Calculated properties

Zn substituting for Cu in Cu3VSe4 (P-43m) (1 in 12) was studied in DFT-r2SCAN, where its total spin moment m_s of the cell equals 1 μ_B and its largest on-site spin moment equals 0.717 μ_B. Within DFT-HSE06, AgPb2ClBr4(100) surface (C2/m, no. 12) (5.9 Å film) is found to have a theoretical bandgap of 3.0 eV. Within AM05, the (11-20) surface of LaPdCuGa (R3m) (4.3 Å film) is found to have a theoretical bandgap of 0.0 eV. Te substituting for Br (Te_Br) (4-fold site) in Na2FeBr4 (Cmmm, no. 65) (1 in 16) was studied in M11, where its theoretical HOMO-LUMO gap equals 5.922 eV, its total spin moment m_s of the cell equals 17 μ_B and its largest on-site spin moment equals 3.797 μ_B. Within vdW-DF3-opt1, P2Te3 (C2/m, no. 12) is found to have a volume per atom of 25 Å^3/atom. Ca2Zn3Al(10-10) surface (P6_3/mmc, no. 194) (4.8 Å film) was studied in DFT-HSE06 (remark: doubtful), where its mean density of states in a window of roughly ±0.2 eV centred on E_F equals 0.594 states/eV per atom. Within HSE06+D3(BJ), Sb substituting for Te (Sb_Te) (site 2 of 4) in Hf4ZrSe6Te4 (P3m1, no. 156) (1 in 12) (remark: doubtful: it includes the strain energy of another functional's geometry) is found to have a substitutional energy of 1.7 eV. Zr substituting for Ti (Zr_Ti) (6-fold site) in Ti10CuSb5 (C2, no. 5) (1 in 20) was studied in DFT-r2SCAN, where its mean density of states in a window of roughly ±0.4 eV centred on E_F equals 0.852 states/eV per atom. Within DFT-r2SCAN, V3Mo2Pd (P4/mmm, no. 123) is found to have a volume per atom of 14 Å^3/atom. Within DFT-HSE06, ScAgF4(010) surface (P2_1/c, no. 14) (7.8 Å film) is found to have a theoretical bandgap of 4.3 eV. Within PET-OMat-S (machine-learned potential), Ni7In3 (C2/m, no. 12) is found to have a heat of formation of -0.1 eV atom⁻¹. Within DFT-HSE06, Sc substituting for Ti (Sc_Ti) in TiW6 (R-3m, no. 166) (1 in 4) is found to have a substitutional energy of 1.3 eV. Within DFT-HSE06, the (001) surface of BaAs2P (C2/m) (13.5 Å film) is found to have an ionization energy of 4.1 eV. Within DFT-HSE06, Sb substituting for Bi (Sb_Bi) (site 2 of 2) in SrBi2HfO6 (R3, no. 146) (1 in 6) is found to have an a-axis lattice constant of 6.051 angstrom, a c of 15.47 angstrom, an average distance from the dopant site to its 6 nearest neighbors of 2.490 angstrom and a change in average atomic volume of 3.188 %. A neutral Zr-on-In antisite in Zr4Au3In (P4/mmm) (32-atom cell, from the pure elements) was studied in DFT-r2SCAN, where its energy of formation equals 1.0 eV. A neutral Zr vacancy in ZrSnS3Se (C2/m) (24-atom cell) was studied in B3PW91, where its theoretical largest spacing between adjacent energy levels near the Fermi level equals 1.104 eV and its theoretical HOMO-LUMO gap equals 1.104 eV.